Formula, Symmetry, Functional, Minimum optical phonon frequency ω_min at the Γ point (imaginary modes negative) [cm^-1]
LaAuZnAs2, P3m1, DFT-PBEsol, 43.50
Rh2NiIn3, #164, DFT-PBEsol, 22.26